Simulation summary

At the SCAN+rVV10 level, a S$_\text{Br}$ center in YHBrI (P6$_{3}$mc) (1/8 substitution) (remark: doubtful: the moment doesn't fit the electron count, so bands are partly filled on this k-mesh) shows a theoretical widest gap near the Fermi level of 3.319 eV and a theoretical gap between filled and empty levels of 0.000 eV.

At the HSE06 hybrid DFT level, a V$_\text{Al}^{×}$ center (site 1 of 3) in In$_{4}$GaAl$_{3}$P$_{8}$ (Pm) (32-atom simulation cell) (remark: doubtful) shows a theoretical widest gap near the Fermi level of 0.765 eV, a net spin moment of the cell of 0.500 μB and a largest spin moment on one atom of 0.378 μB.

At the PBE0 level, PbBiO$_{2}$F (P2$_{1}$/m) shows a theoretical widest gap near the Fermi level of 3.896 eV and a theoretical gap between filled and empty levels of 3.896 eV.

According to HSE06 hybrid DFT, O substituting for F (next to 1 Mg and 2 Mn) in MgMnF4 (P21/c) (1 in 24) has a theoretical widest gap near the Fermi level of 3.093 eV, a theoretical gap between filled and empty levels of 3.093 eV, a net spin moment of the cell of 1 μB and a largest spin moment on one atom of 4.441 μB.

According to HSE06 hybrid DFT, a H$_\text{i}^{×}$ center in Rb$_{2}$ScInCl$_{6}$ (R$\bar{3}$) (30-atom simulation cell) has a theoretical widest gap near the Fermi level of 1.846 eV, a theoretical gap between filled and empty levels of 1.846 eV and a net spin moment of the cell of 1 μB.

According to WC, a Hg$_\text{Ga}$ center in GaBAs$_{2}$ (I$\bar{4}$2d) (1/16 substitution) has a theoretical widest gap near the Fermi level of 0.719 eV and a theoretical gap between filled and empty levels of 0.000 eV.

At the DFT (PBEsol) level, an Al$_\text{Zn}$ center (site 3 of 3) in ScZn$_{3}$InO$_{6}$ (R3m) (1/9 substitution) shows a theoretical widest gap near the Fermi level of 1.436 eV and a theoretical gap between filled and empty levels of 0.000 eV.

At the DFT (PBEsol) level, Pb$_{6}$S$_{2}$Se$_{3}$Te (P$\bar{3}$m1) shows a theoretical widest gap near the Fermi level of 0.250 eV and a theoretical gap between filled and empty levels of 0.250 eV.